When a Zn atom (neighbours O at 1.92, 1.99, 2.05 and 2.06 Å; nearest metal Ga at 2.76 Å; 2.27 Å from the defect) at interstitial H (charge +1; as a hydroxyl; nearest metals Zn at 2.3 Å, Zn at 2.3 Å, Zn at 2.5 Å, In at 2.6 Å and Ga at 2.9 Å) in am-InGaZnO4 is calculated with LAK ΔSCF on r2SCAN geometries (remark: not checked against measurements; a learned potential made the glass; without the cell's charged background, about 0.2 eV higher per unit of positive charge), the core-level Zn 2p binding-energy shift (relative to its element's mean in the defect-free film) is 0.70 eV.
When a Zn atom (neighbours O at 1.93, 1.96 and 2.00 Å; H at 1.72 Å; nearest metal Zn at 2.65 Å; 1.72 Å from the defect) at interstitial H (charge -1; as H on metal; nearest metals Zn at 1.7 Å, Zn at 1.9 Å, Zn at 2.3 Å, Zn at 2.6 Å and Zn at 3.1 Å) in amorphous InZnO_x (In/Zn = 1/5) is calculated with HSE06 ΔSCF on r2SCAN geometries (remark: not checked against measurements; a learned potential made the glass; usually not the lowest form at this charge; without the cell's charged background, about 0.2 eV higher per unit of positive charge), the core-level Zn 2p binding-energy shift (relative to its element's mean in the defect-free film) is 0.27 eV.